DFT results

DFT (r2SCAN) predicts that N-doped 3C-SiC (F-43m) with 6.25% of the C sites substituted (3.0×10²¹ cm⁻³) (periodic array of neutral dopants, at the undoped r2SCAN lattice, no spin-orbit coupling) (remark: not checked against measurements) has a calculated energy gap of the pure host crystal of 1.720 eV.
r2SCAN on r2SCAN+rVV10 geometries predicts that V_O at the 180° (010) domain wall in orthorhombic Pca2_1 Hf$_{0.5}$Zr$_{0.5}$O$_{2}$ (with the tetragonal pattern reversed and the polar layers in register, which is locally Pbca, cations ordered in planes that alternate along c, charge +2, defect at (0.25, 0.75, 0.25) of the non-polar parent's cell, 3-fold O site, one defect per 53 Å² of wall, wall moving with oxygen crossing the cation plane) (remark: not checked against measurements) has an energy barrier for moving the defect-free domain wall over the same wall area of 0.774 eV.
harmonic transition-state theory on r2SCAN+rVV10//rev-vdW-DF2 gives the elementary step N$_{2}$* → 2N* on Rh(111) with a N precoverage of 6.0 × 10¹⁴ atoms/cm² (1.01 nm² cell) (remark: the same calculation in rev-vdW-DF2 missed its lab check on clean surfaces' barriers; the layer rearranges into a lower form than its reference; the layer has a lower arrangement that the search missed; the slab's lower magnetic state isn't used) a log10 k$_{b}$ (s⁻¹ per site, unit coverages) at 300 °C of -4.3.
r2SCAN with HSE06 band edges predicts that the point defect Zn$_{\mathrm{i}}$ in cubic yttrium(III) oxide (Ia$\bar{3}$) (remark: a lower state may be missing) has a ZPL (h⁺ capture at q = 0) of 3.92 eV, a d$_{FC}$ (hole capture, initial charge state 0) of 1.15 eV, an average phonon energy for hole capture in charge state 0 of 59 meV, a lower-bound Huang-Rhys factor for capture of a hole by the defect with charge 0 of 19.7, a ΔE$_{b}$ (classical, nonradiative hole capture, q = 0) of 1.66 eV and a photoluminescence linewidth at 300 K for recombination of a valence-band hole with the defect in charge state 0 of 0.68 eV.
RPBE predicts that regular In–O bond near the interface between amorphous InGaZnO$_{4}$ and amorphous SiO$_{2}$ on top of it (1.8 Å into the amorphous InGaZnO4 from interface 1, total charge 0, reaction: In-O + H2 → In-H + H-O) (remark: one path at one site in one model; not checked against measurements) has an energy barrier from the initial state to the transition state of 0.28 eV, an E$_{a}$,rev of 0.05 eV and a reaction energy, ΔE of 0.23 eV.
r2SCAN+rVV10 predicts that In-doped wurtzite AlN with In on 33.3% of cation sites ((0001) film at +1% biaxial strain, one quasi-random Al32In16N48 cell) has a V per cation of 24.10 Å³, a c/a ratio of 1.586, an average internal cell parameter u, in units of c of 0.3828 and a σ$_{in}$-plane, mean (+ tensile, − compressive) of 3.8 GPa.
transition-state theory on rev-vdW-DF2//r2SCAN+rVV10 gives the reaction HfCp(NMe2)3 → C11H22HfN3* + H* (by C-H scission; HfCp(NMe2)3 = (cyclopentadienyl)tris(dimethylamido)hafnium) at a full inhibitor layer of ethanol (bound by EtOH → C2H5O* + ½ H2; 5.7 per nm²), less one molecule per cell, on bare Ru(0001) (1.57 nm² cell, gas at 10 Pa) (remark: not checked against measurements; an unconfirmed saddle; assumes that the H is carried off; the inhibitors move aside, over an unknown barrier; with estimated vibrations) a common logarithm of the net per-site reaction rate in s⁻¹ at 150 °C, competition from other reactions ignored of -12.6, a common logarithm of the net per-site reaction rate in s⁻¹ at 250 °C, competition from other reactions ignored of -11.5 and a common logarithm of the net per-site reaction rate in s⁻¹ at 350 °C, competition from other reactions ignored of -10.7.
DFT (r2SCAN) predicts that an In atom (neighbours O at 2.08, 2.11, 2.20, 2.24, 2.25 and 2.41 Å; nearest metal Zn at 2.99 Å; 4.59 Å from the defect) at an O vacancy (charge +1; the missing O was bonded to 2 Ga and 1 Zn; nearest metals Ga at 1.7 Å, Zn at 1.9 Å, In at 2.8 Å, Ga at 2.8 Å and In at 3.4 Å) in amorphous InGaZnO$_{4}$ (remark: a learned potential made the glass; this form is never the stable one in HSE06) has a s-projected atomic spin population (PAW sphere) of 0.004 electrons, an atomic p spin population (PAW sphere) of 0.002 electrons and a n$_{d}$↑ − n$_{d}$↓ in the atom's PAW sphere of 0.001 electrons.
LAK on r2SCAN geometries predicts that an O atom (bonded to 3 Ga; 3.43 Å from the defect) at an O vacancy (charge +2; the missing O was bonded to 3 Ga; nearest metals Ga at 2.1 Å, Ga at 2.6 Å, Ga at 2.7 Å, Ga at 3.1 Å and Ga at 3.4 Å) in amorphous In-Ga oxide (In:Ga = 1:5) (remark: such values missed their lab check; a learned potential made the glass; includes a lasting rearrangement of the glass; the sign means little, as η is near 1) has a ¹⁷O quadrupole coupling C_Q (eQV_zz/h) of -3.57 MHz.
hybrid DFT (HSE06) gives an O atom (bonded to 3 Hf at 1.99 to 2.04 Å; 5.8 Å into the amorphous HfO2 from the interface) in a stack of amorphous HfO2 on amorphous InGaZnO4 (remark: one small model of the interface) a ground-state intrinsic atomic orbital (IAO) charge on the oxygen atom of -0.71 e.
r2SCAN molecular dynamics gives one impact of a neutral 15 eV Ar atom on bare Cu(111) (incident along the normal, on a line that passes 0.71 Å from Cu at the top and 1.90 Å from Cu at the top, slab at 0 K, depths below the host's highest atom, negative above it) (remark: one trajectory, not a mean) a ΔPE at 53 fs of 6.11 eV, a ΔPE at 70.6 fs of 5.08 eV, a ΔPE at 86.8 fs of 6.87 eV, a ΔPE at 102.3 fs of 6.38 eV, a ΔPE at 117.5 fs of 7.21 eV and a ΔPE at 132.7 fs of 7.38 eV.
RPBE//rev-vdW-DF2 predicts that the reaction MoH2* + H* → MoH* + H2* on Si-terminated hexagonal MoSi2(10-11) (remark: this method puts whole depositions too far uphill; the surface itself rearranges; an adsorbed atom has sunk below the surface) has a ΔE$_{r}$ (each adsorbed species calculated separately) of 0.50 eV.
PBEsol on r2SCAN+rVV10 geometries gives bulk w-Al$_{0.75}$Sc$_{0.25}$N (ordered alloy with zigzag chains of the rarer cation, stress-free) (remark: not checked against measurements) an optical permittivity normal to (0001) of 5.38.
BEEF-vdW on rescaled rev-vdW-DF2 geometries gives one Zn atom filling a single Pt vacancy 4.0 Å beneath the Si-terminated (011) facet of PtSi (axes b < a < c) (remark: the same calculation in rev-vdW-DF2 missed its lab check on pure metals) a reaction energy ΔE for host + Zn(s) → Zn-substituted host + Pt(s) of 2.04 eV.
r2SCAN+rVV10 predicts that a surface Si atom (bonded to 3 Si, and to Hf of the adsorbate; 0.2 Å below the adsorbate-free surface's top heavy atom; one of 2 alike) beside intact adsorbed HfI4 on clean Si(100)-p(2×2) with buckled dimers (coverage 0.85 per nm²) has a shortest Si-Si bond distance of 2.34 Å, a max. Si-Si bond distance of 2.42 Å and a surface–adsorbate Si–Hf bond length of 2.69 Å.
transition-state theory on r2SCAN+rVV10 (no better than guessing on published processes) predicts that the initial uptake of triethylaluminium after the inhibitor aniline (100 Pa; a layer with a one-molecule gap in each cell wherever it stays) on pair of bare W(110) and, as its reference, amorphous SiO$_{2}$ with 4.1 OH/nm² (precursor at 10 Pa) (remark: this method missed its lab check on sticking probabilities; first steps on ideal surfaces, not a film's selectivity; one patch of a glass that a learned potential made; the slab has a lower form; this approach missed its lab check on selectivity; uptake on W(110) may be too high) has a log10 of the ratio of the uptake rate on W(110) to that on SiO$_{2}$ at 150 °C of 0.0, a log10 of the ratio of the uptake rate on W(110) to that on SiO$_{2}$ at 250 °C of 0.0 and a log10 of the ratio of the uptake rate on W(110) to that on SiO$_{2}$ at 350 °C of 0.0.
HISS gives the point defect C$_{\mathrm{i}}$ in m-hafnium dioxide (net spin 0 μB at charge 0 and 1 μB at charge -1, in a metastable form at charge 0) (remark: a lower electronic state was found; one charge is never the lowest (negative U); such values missed their lab check) a vertical transition energy for radiative electron capture, initial charge state 0 of 0.69 eV and a vertical photoionization energy for electron emission from charge state -1 of 3.85 eV.
r2SCAN+rVV10 gives the point defect Cl$_{\mathrm{S}}$ in 2H-molybdenum(IV) sulfide (remark: this charge state isn't settled) a Bader charge of the Cl atom in charge state -1 of -0.58 e.
B2GP-PLYP-D3(BJ)//ωB97X-D3(BJ) predicts that gaseous VO2Br (name: bromodioxovanadium) (remark: not checked against measurements; spin-contaminated) has an ionization energy (adiabatic) of 10.92 eV.
r2SCAN-D4//ωB97X-D3(BJ) predicts that gaseous SnF2Br (name: bromodifluorotin) (remark: not checked against measurements) has a vertical ionization energy of 10.18 eV, an ionization energy (adiabatic) of 9.38 eV, an electron affinity at the fixed neutral geometry of 3.25 eV, an adiabatic electron affinity E$_{ea}$ of 3.94 eV and a vertical detachment energy of the anion of 4.28 eV.
PBEsol with a finer k-mesh on r2SCAN+rVV10 geometries predicts that a wurtzite Ga$_{0.67}$Sc$_{0.33}$N(0001) capacitor with N-terminated WN(0001) electrodes under short-circuit boundary conditions (8 cation planes thick, ordered alloy with zigzag chains of the rarer cation, NiAs-type WN strained to fit the film, abrupt single-domain model) (remark: the same calculation in r2SCAN+rVV10 missed its lab check; an electrode reconstructed; includes any change in the interface's bonding) has an electron barrier change ΔΦ$_{n}$ upon polarization switching (away from the electrode minus toward it) of 0.45 eV.
PBE0-D3(BJ)//ωB97X-D3(BJ) gives the gas-phase ion-pair formation e⁻ + InMe2(OCH2CF3) → InMe(OCH2CF3)⁺ + CH3⁻ + e⁻ (remark: not checked against measurements) a thermodynamic energy threshold E$_{thr}$ at 0 K of 9.25 eV.
HISS + transition-state theory with r2SCAN prefactors gives a V_O filled by two H in amorphous In-Ga-Zn-O, In:Ga:Zn = 3:2:1 (mean over sites) (remark: a learned potential made the glass; not checked against measurements; in r2SCAN it would probably ionise first at some sites; a larger cell would probably lower r2SCAN's barrier at some sites) a log10 rate constant (s⁻¹) for the lowest-barrier formation of H$_{2}$ from two metal-bound H, q = 0, T = 100 °C of -6.9, a log10 rate constant (s⁻¹) for the lowest-barrier formation of H$_{2}$ from two metal-bound H, q = 0, T = 250 °C of -1.3 and a log10 rate constant (s⁻¹) for the lowest-barrier formation of H$_{2}$ from two metal-bound H, q = 0, T = 400 °C of 1.9.
rev-vdW-DF2 gives interstitial Co inside the layer in free-standing monolayer 1T-PtSe2 (remark: such values missed their lab check) an ε(0/−) − E$_{v}$ of 1.15 eV, an E$_{c}$ − ε(0/−) of 0.15 eV and a vacuum-aligned ε(0/-1) of -4.71 eV.